According to r²SCAN + SOC, KMgZnBr5 [C2/c] has a SOC-induced valence-band spin splitting of 0.00 meV, a valence-band spin-splitting strength αv of 0.00 eV Å, a spin-splitting energy ΔE (CB) of 0.00 meV and a spin-splitting parameter α of the conduction band of 0.00 eV Å.
According to r²SCAN, the 119Sn Mössbauer spectrum of Sr2Pt4InSn3 [P-4m2] has an average isomer shift relative to CaSnO3 or SnO2 of 1.68 mm/s.
According to r²SCAN, BaIn2Sn8 [C2/m] has a principal EFG component Vzz at the Ba site of 4.68 ×10²¹ V/m², a Ba-site field-gradient asymmetry parameter of 0.44, an absolute value of the nuclear quadrupole coupling constant of barium of 26.7 MHz, a highest zero-field quadrupole resonance frequency of the Ba nuclei of 13.8 MHz, a principal EFG component Vzz at the In site of 9.69 ×10²¹ V/m² and an In-site field-gradient asymmetry parameter of 0.55.
According to r²SCAN, TiIr2 [Cmmm] has an average Bader volume per Ti atom of 8.7 Å^3 and an average Bader volume per Ir atom of 17.4 Å^3.
At the r²SCAN level, Pd3Cu2Zn [P4/mmm] shows a reflectivity for light of wavelength 450 nm of 54 %, a reflectivity for light of wavelength 550 nm of 61 %, a reflectivity for light of wavelength 633 nm of 64 % and a reflectivity for light of wavelength 650 nm of 64 %.
At the r²SCAN+rVV10 level, SrSeS2 [C2/c] shows a principal EFG component Vzz at the Sr site of -3.94 ×10²¹ V/m², a Sr-site field-gradient asymmetry parameter of 0.00, an absolute value of the nuclear quadrupole coupling constant of strontium of 29.1 MHz, a highest zero-field quadrupole resonance frequency of the Sr nuclei of 4.85 MHz, a principal EFG component Vzz at the Se site of -70.9 ×10²¹ V/m² and a Se-site field-gradient asymmetry parameter of 0.32.
According to r²SCAN, Sc2Pd9Bi [P4/mmm] has a L* of 81, a redness (a*) of -1, a color parameter b* of -5 and a chroma C* of 5.
According to r²SCAN+rVV10, Y4Bi2Sb [I-42d] has a N(EF) of 0.42 per eV per atom.
According to r²SCAN shifted to the HSE06 gap, Y3In5O12 [Ia-3d] has a zero-frequency electronic refractive index of 1.97, a high-frequency dielectric constant of 3.89, a refractive index at 589 nm of 2.02, a Vd of 27, a photon energy at which the direct absorption coefficient reaches 1 μm⁻¹ of 3.84 eV and a calculated absorption onset relative to the band gap of 0.38 eV.
At the r²SCAN+U level, CaMoSiO5 [C2/c] shows a volume per atom of 12 Å³ per atom.
At the r²SCAN level, BiCuF6 [Fm-3m] shows a dNN(Cu–F) of 1.90 Å and a dNN(Bi–F) of 2.21 Å.
According to r²SCAN, Y2Ru3IrGe4 [P-4m2] has an average Bader volume per Y atom of 15.4 Å^3, an average Bader volume per Ru atom of 19.0 Å^3, an average Bader volume per Ir atom of 21.9 Å^3 and an average Bader volume per Ge atom of 16.6 Å^3.